| Formula | Space group | Functional | Average Ni-site bond length (12 nearest neighbors) [Å] |
|---|---|---|---|
| Ni3Pd | C2/m | DFT-PBEsol | 2.531 |
| AlNi | C2/m, No. 12 | DFT-PBE | 2.623 |